PBE predicts that CoNiF4 in #65 has a cell parameter a of 6.687 Å, a lattice parameter b of 6.693 Å, a c of 3.149 Å, a ρ of 4.562 g/cc, an average nearest-neighbor distance of 2.028 Å and a shortest Ni–neighbor distance in the first coordination shell of 2.021 Å.

PBE predicts that LaYAlGaO6 in #146 (+3% biaxial strain in the (0001) plane) has a cell parameter a of 5.620 Å, a c of 13.01 Å, a ρ of 5.884 g/cc, an average nearest-neighbor distance of 2.046 Å, a shortest La–neighbor distance in the first coordination shell of 2.418 Å and a distance from La to its farthest first-shell neighbor of 2.418 Å.